Computed values

Q: What does DFT (r2SCAN) give for Cu_i point defect near the interface of a-Al2O3 on a-InGaZnO4 (1.2 Å into the amorphous InGaZnO4 from interface 1, bonded to 4 O at charge +3, bonded to 3 O at charge +1) (remark: one site in one model; the glass itself may hold the carrier)?
A: The transition level above valence band of amorphous InGaZnO4 (+2/+1) is 1.12 eV.